Computed values

DD-PBE0 on HSE06 geometries gives Si on La's site next to interstitial O in hexagonal La2O3 (P-3m1) (charge +2, spin 1/2, about Cs symmetry, nucleus: La with 7 O at 2.31 to 2.73 Å, 3.3 Å from the atom with the most spin, mean of 2 alike) (remark: the isotropic part lacks core polarization) a ¹³⁹La Fermi contact hyperfine coupling of 0.22 MHz and a ¹³⁹La dipolar hyperfine term A_dip (A∥ = A_iso + 2A_dip) of 3.47 MHz.